optB88-vdW//r2SCAN+rVV10 gives the reaction Mo(NMe2)4 → Mo(NMe2)3* + NMe2* (opening one of the surface's Si-Si bonds; Mo(NMe2)4 = tetrakis(dimethylamido)molybdenum) on Si(100) (2×1) reconstructed surface with every dimer atom capped by one H (A = 1.18 nm² per cell) (remark: not checked against measurements) an E(adsorbed products) − E(separated reactants) of -0.73 eV. optB88-vdW//rev-vdW-DF2 predicts that dissociation of adsorbed SiF2I into SiF2* and I* on Si-terminated NiSi2(111) (remark: not checked against measurements) has a reaction energy for separately adsorbed reactants and products of 0.04 eV.